Crystal; Symmetry; Case; Functional; Remark; Electron effective mass m* [m0]
CaLiP; P-62m, No. 189; biaxially strained by +2% in the (0001) plane, cell otherwise fixed; LDA; -; 0.35
ordered Sn0.5Ge0.5S0.25Se0.75; Pm, No. 6; +1.8% [010]/[001] shear strain; LDA; doubtful; 0.22
LiNO3; R-3c, No. 167; -; LDA; -; 4.04
Lu3AsSe3; R3m, No. 160; -; r2SCAN; -; 0.55
AlIn2P2As; P3m1, No. 156; -; MS2; -; 0.10
NbYO4; Cmmm, No. 65; -; PBEsol; -; 0.83
ordered KTa0.5Nb0.5O3; R3m, No. 160; (0001) in-plane biaxial strain of -0.75%; rev-vdW-DF2; -; 0.46
ordered Zr0.5Ti0.5O2; Cmmm, No. 65; biaxially strained by +2% in the (001) plane, cell otherwise fixed; PBEsol; doubtful; 0.92
HgBr; I4/mmm; +1.12% shear strain between [110] and [001]; LDA; -; 0.34
Al2GaAs3; P3m1, No. 156; -; PBE; -; 0.07
Sc2Ge2Te5; P-3m1, No. 164; pressurized to 2 GPa; LDA; doubtful: the gap is so narrow that the bands may be inverted; 0.41
spinel Ga2CdO4; -; -; r2SCAN; -; 0.23